Computed values

Compound	Case	Functional	Remark	¹¹⁵In nuclear quadrupole coupling constant (C_Q) [MHz]
am-InGaZnO4	In atom (bonded to 5 O; 2.33 Å from the defect) at an O vacancy (charge +2; the missing O was bonded to 2 In, 1 Ga and 1 Zn; nearest metals In at 2.3 Å, In at 2.3 Å, Zn at 2.5 Å, Ga at 2.9 Å and Ga at 3.2 Å)	LAK on r2SCAN geometries	such values missed their lab check, which had only other elements; a learned potential made the glass	91